Simulation summary

When rhombohedral Ta2Mn3Ir intermetallic (R-3m) is calculated with r2SCAN, the largest atomic moment is 2.94 μB, the magnetisation is 0.00 T, the size of the spin polarisation at Fermi level is 0.00 % and the lead of parallel spins over the best other order is -63 meV per magnetic atom.
When the (302) facet of tetragonal zirconium orthogermanate (ZrGeO4) (P-421m) is calculated with r2SCAN, the surface energy is 0.9 J/m².
We ran r2SCAN on tetragonal scandium niobium carbide (ScNb4C4) (I4/m) and found that its density is 6.73 g/cm³, its energy above competing phases is -10 meV/atom, its cohesive energy is 7.44 eV/atom and its states at Fermi level is 0.20 per eV per atom.
We ran r2SCAN on the (310) facet of tetragonal zirconium ruthenium antimonide (Zr5RuSb2) (I4/mcm) and found that its surface energy is 1.4 J/m².